compound	space group	method	remark	net moment [μB/atom]
WZ aluminum arsenide	-	r2SCAN+rVV10	-	0.0
Al$_{2}$Cu$_{2}$SeS$_{3}$	Pm, no. 6	HSE06+D3	-	0.0
Al$_{2}$Be$_{4}$Ba$_{2}$O$_{9}$	P3, no. 143	r2SCAN	-	0.0
MgBi$_{2}$S$_{4}$	C2/m, no. 12	r2SCAN+rVV10	-	0.0
GeNbS$_{2}$	P$\bar{6}$m2, no. 187	r2SCAN	-	0.0
AlNiSi	F$\bar{4}$3m, no. 216	r2SCAN	-	0.0
calcium nitride	P$\bar{3}$m1, no. 164	r2SCAN	-	0.0
AlInSb$_{2}$O$_{8}$	C2/c, no. 15	r2SCAN	-	0.0
Al2Mo3O12	R-3	r2SCAN	-	0.0
YBi2O2Cl5	Cmcm	HSE06+D3	-	0.0
InPbBr$_{3}$	Cmcm, no. 63	r2SCAN+rVV10	-	0.0
MgCu2	Fd-3m	PBE	-	0.0
BaAuSi	P-6m2	PBE	-	0.0
LaRhAs	I41md	PBE	-	0.0
Heusler GaZrNi$_{2}$	Fm$\bar{3}$m, no. 225	r2SCAN	-	0.0
CsSbSe2	P21/c	r2SCAN+rVV10	-	0.0
PtBa$_{2}$	Cmcm, no. 63	PBE	-	0.0
W$_{2}$La$_{3}$N$_{6}$	I4/mmm, no. 139	r2SCAN	-	0.0
Ir$_{3}$BaB$_{2}$	P6/mmm, no. 191	PBE	-	0.0
tetragonal STO	-	rev-vdW-DF2	-	0.0
cubic perovskite SZO	-	r2SCAN+rVV10	-	0.0
UCoGa5	P4/mmm	r2SCAN	-	0.0
Co$_{2}$Eu$_{2}$SiN	Immm, no. 71	r2SCAN	the magnetic order is undecided	2.0
CeAsH	P6$_{3}$/mmc, no. 194	r2SCAN+rVV10	-	0.0